Formula & Symmetry & Case & Functional & Remark & Result \\
\hline
ZnCdSnGeAs$_4$ & P1 & - & CAM-B3LYP & - & calculated energy gap 2.72 eV \\
Cs$_2$VF$_4$ & I4/mmm & (001) surface, film 21.9 angstroms in thickness & HSE06 & not the ground state & EA 0.37 eV \\
Co$_2$AlSi & Fm-3m & - & LDA & doubtful: it includes the strain energy of another functional's geometry & ΔE$_f$ -0.68 eV per atom \\
Y4Al2O & - & (100) film, about 11 Å thick (on the ordered crystal's own axes), with Sc for the outermost Y & r2SCAN & - & E$_{vac}$ − E$_F$ 3.12 eV \\